DFT results

When Zn₂FeP₂O₈ in P1̄, triclinic (T/K = 300) is calculated with r2SCAN+U, the κ_lat (a axis) is 2.4 W/(m·K), the LTC along the b-axis is 2.4 W/(m·K) and the LTC along the c-axis is 2.2 W/(m·K). We ran DFT-r2SCAN on lithium zinc orthogermanate (Li₂ZnGeO₄) in Pc, monoclinic (T/K = 600) and found that its phonon thermal conductivity (κph) is 5.9 W/(m·K), its monoisotopic lattice thermal conductivity is 6.0 W/(m·K), its κph with boundary scattering for 100 nm grains is 4.1 W/(m·K), its phonon thermal diffusivity Dph is 1.7 mm²/s, its heat capacity at constant volume (Cv) is 3.51 MJ/(m³ K) and its heat-capacity-weighted anharmonic linewidth (% of frequency) is 3.0. We ran DFT-r2SCAN on Mg₃SrSi₂ in C2/m, monoclinic (T/K = 300) (remark: metallic, and in good metals electrons carry most of the heat; the lattice part leaves out scattering by electrons, so may be too high) and found that its κ_lat (a axis) is 2.2 W/(m·K), its LTC along the b-axis is 2.5 W/(m·K) and its LTC along the c-axis is 2.0 W/(m·K). We ran DFT-r2SCAN on Cu₂AgPS₄ in I4̄2m, tetragonal (T/K = 300) and found that its phonon thermal conductivity (κph) is 1.1 W/(m·K), its monoisotopic lattice thermal conductivity is 1.1 W/(m·K), its κph with boundary scattering for 100 nm grains is 0.88 W/(m·K), its phonon thermal diffusivity Dph is 0.54 mm²/s, its heat capacity at constant volume (Cv) is 2.00 MJ/(m³ K) and its heat-capacity-weighted anharmonic linewidth (% of frequency) is 5.5. When 3R-RhCuO₂ (T/K = 600) is calculated with DFT-r2SCAN, the phonon thermal conductivity (κph) is 31 W/(m·K), the monoisotopic lattice thermal conductivity is 32 W/(m·K), the κph with boundary scattering for 100 nm grains is 19 W/(m·K), the phonon thermal diffusivity Dph is 9.6 mm²/s, the heat capacity at constant volume (Cv) is 3.26 MJ/(m³ K) and the heat-capacity-weighted anharmonic linewidth (% of frequency) is 1.4. When VHfSi₂O₇ in C2, monoclinic (T/K = 600) is calculated with r2SCAN+U, the κ_lat (a axis) is 3.4 W/(m·K), the LTC along the b-axis is 3.6 W/(m·K) and the LTC along the c-axis is 3.7 W/(m·K). We ran DFT-r2SCAN on inverse spinel magnesium indate in P4₁22, tetragonal (T/K = 300) and found that its κ_lat (a axis) is 14 W/(m·K), its LTC along the b-axis is 14 W/(m·K) and its LTC along the c-axis is 16 W/(m·K). When Ti₂CrAl₂CuS₈ in Cm, monoclinic (T/K = 300) is calculated with DFT-r2SCAN, the phonon thermal conductivity (κph) is 8.1 W/(m·K), the monoisotopic lattice thermal conductivity is 8.2 W/(m·K), the κph with boundary scattering for 100 nm grains is 3.6 W/(m·K), the phonon thermal diffusivity Dph is 4.0 mm²/s, the heat capacity at constant volume (Cv) is 2.02 MJ/(m³ K) and the heat-capacity-weighted anharmonic linewidth (% of frequency) is 1.2.